- hydroxylated (101) face of α-cristobalite SiO$_{2}$ with 4.9 OH nm⁻² present as single silanols, band of the O-H stretch of weakly hydrogen-bonded OH bonded to Si (2 modes per cell) at the reacting site after the step O-H* + HfCl4 → O-HfCl3* + HCl, in-plane cell area of 1.6 nm²: rev-vdW-DF2 (remark: not checked against measurements; the product may have lower forms) IR intensity per cell with the field normal to the surface 77 km/mol
- clean Si(111)-2×2 with adatoms, band of the antisymmetric As-H stretch of AsH2 bonded to Si (one mode per cell) at the reacting site after the step AsH3(g) → AsH2* + H* (at an adatom and the nearest rest atom (bare Si and bare Si)), 1.5 nm² cell: rev-vdW-DF2 (remark: not checked against measurements; the product may have lower forms) IR intensity per cell with the field normal to the surface 0.0 km/mol
- amorphous InGaZnO4 with 6.9 OH per nm², band of the umbrella of SiH3 bonded to O (mixed with the antisymmetric deformation of SiH3 bonded to O; one mode per cell) at the reacting site before the step O-SiH3* + H2O → O-SiH2(OH)* + H2 (earlier: SiH3(NiPr2) binds at O-H and loses NiPr2 as HNiPr2), 1.2 nm² cell: r2SCAN+rVV10 (remark: not checked against measurements; one small patch, and a learned potential made the glass) IR intensity per cell with the field normal to the surface 25 km/mol